DFT results

Calculations on 2H-MoSe2 (P63/mmc) with Re on 12.5% of the Mo sites (2.0×10²¹ cm⁻³) (bulk layered crystal, periodic array of neutral dopants, at the undoped r2SCAN+rVV10 lattice, no spin-orbit coupling) with LAK on r2SCAN+rVV10 geometries (remark: not checked against measurements) yield a share of the conduction band edge on Re of 16 % and a spin splitting of the conduction band edge (minority minus majority) of 0.101 eV.
With r2SCAN on r2SCAN+rVV10 geometries, we obtain for MoTe$_{2}$ (2H polytype, P63/mmc) containing 5.4×10²⁰ Re atoms per cm³ on 4.17% of its Mo lattice sites (bulk layered crystal, periodic array of neutral dopants, at the undoped r2SCAN+rVV10 lattice, site symmetry mm2, no spin-orbit coupling) (remark: not checked against measurements; another form is close in energy, and other methods may prefer it) a share of the conduction band edge on Re of 5.5 % and a spin splitting of the conduction band edge (minority minus majority) of 0.012 eV.